Computed values

According to r2SCAN, Os incorporated on the Hf sublattice in monoclinic hafnia [P21/c, monoclinic] (net charge -2 e) has a Hf Bader charge (mean of 2 atoms, 3.3 Å from defect centre) of 2.63 e, a Bader charge of one O atom 3.4 Å from the defect center of -1.30 e, a Bader charge of one Hf atom 3.4 Å from the defect center of 2.64 e, a Hf Bader charge (mean of 2 atoms, 3.6 Å from defect centre) of 2.64 e, a Bader charge of one O atom 3.6 Å from the defect center of -1.29 e and a Hf Bader charge (mean of 2 atoms, 3.9 Å from defect centre) of 2.62 e.